Simulation summary

When arsenic at the aluminum position in monoclinic ordered Sc0.125Al0.875N (Cm) (ordered alloy, Wyckoff position 2a, coordinated by 4 N at an average distance of 1.91 Å, chemical potentials referenced to the elemental phases) is calculated with rev-vdW-DF2 with HSE06 band edges (remark: not checked against measurements), the formation energy (EF = Eg/2) is 5.31 eV and the preferred defect charge q with the electron chemical potential at mid-gap is 2 e. We ran r2SCAN+rVV10 with HSE06 band edges on an aluminum interstitial in 2H-WSe2 (using elemental reference phases for the atomic chemical potentials) (remark: a lower state may be missing; not checked against measurements) and found that its formation energy (EF = Eg/2) is 2.38 eV and its preferred defect charge q with the electron chemical potential at mid-gap is 1 e. We ran hybrid DFT (HSE06) on an oxygen interstitial in CuAu-ordered Ga0.5Al0.5As (P-4m2) (ordered alloy, chemical potentials referenced to the elemental phases) (remark: a lower state may be missing; not checked against measurements) and found that its formation energy (EF = Eg/2) is -1.35 eV, its preferred defect charge q with the electron chemical potential at mid-gap is 0.00 e, its formation energy E_f of the defect with charge 0 for a Fermi level at the top of the valence band is -1.35 eV and its formation energy E_f of the defect with charge -2 for a Fermi level at the top of the valence band is 1.00 eV. When a zinc interstitial in 3R-MoS2 (R3m) (using elemental reference phases for the atomic chemical potentials) is calculated with hybrid DFT (HSE06) (remark: a lower state may be missing; not checked against measurements), the formation energy (EF = Eg/2) is 1.59 eV, the preferred defect charge q with the electron chemical potential at mid-gap is 1 e, the formation energy E_f of the defect with charge +2 for a Fermi level at the top of the valence band is 0.28 eV, the formation energy E_f of the defect with charge +1 for a Fermi level at the top of the valence band is 0.93 eV and the formation energy E_f of the defect with charge 0 for a Fermi level at the top of the valence band is 1.89 eV.